Task: estimate the DFT (r2SCAN) result for Bi incorporated on the La sublattice (Bi_La) in hexagonal La2O3 (total spin moment of 1 μB in the -1 charge state and 0 μB in the -2 charge state) (remark: one charge is never the lowest (negative U); the same atoms are lower as another defect; such values missed their lab check).
Answer: relaxation energy (charge -1, from the geometry of charge -2) 1.07 eV, Huang Rhys factor (charge -1, from the geometry of charge -2) 52, effective phonon energy (charge -1, along the -1/-2 configuration coordinate) 16 meV, relaxation energy (charge -2, from the geometry of charge -1) 1.13 eV, Huang Rhys factor (charge -2, from the geometry of charge -1) 44 and effective phonon energy (charge -2, along the -1/-2 configuration coordinate) 21 meV

Task: estimate the hybrid DFT (HSE06) result for Cd incorporated on the B sublattice (Cd_B) in Al7BN8 [Cm, No. 8] (ordered alloy, chemical potentials referenced to the elemental phases) (remark: not checked against measurements).
Answer: formation energy with Fermi level in mid gap 1.40 eV, most stable charge with Fermi level in mid gap -1 e, formation energy with Fermi level at valence band top (charge +1) 3.26 eV, formation energy with Fermi level at valence band top (charge 0) 3.26 eV, formation energy with Fermi level at valence band top (charge -1) 3.92 eV and formation energy with Fermi level at valence band top (charge -3) 14.01 eV